Calculated properties

monoclinic hafnium oxide, Si at the Hf position adjacent to the H interstitial; HSE06; association energy for (Si_Hf-H_i)¹⁺ formed from Si_Hf⁰ + H_i¹⁺ (positive if bound): 0.70 eV; association energy for (Si_Hf-H_i)¹⁻ formed from Si_Hf⁰ + H_i¹⁻ (positive if bound): 1.87 eV